Simulation summary

r²SCAN run on C49 TiSi2 (space group Cmcm) finished: D_calc = 4.07 g cm⁻³, ΔE vs. competing phases = -14 meV/atom, electronic DOS g(EF) = 0.24 per eV per atom; vs experiment: density 3.9 g/cm³ (C49)
r²SCAN+rVV10 run on NaCa3LaSb4 (space group P21), non-spin-polarized finished: D_calc = 4.74 g cm⁻³, cohesive energy (E_coh) = 3.71 eV atom⁻¹
r²SCAN run on MgFeInS4 (space group Imma) finished: D_calc = 3.75 g cm⁻³, ΔE vs. competing phases = 58 meV/atom, cohesive energy (E_coh) = 3.84 eV atom⁻¹
r²SCAN run on K3AcO3 (space group Pm-3m) finished: D_calc = 4.43 g cm⁻³, ΔE vs. competing phases = 54 meV/atom, cohesive energy (E_coh) = 4.12 eV atom⁻¹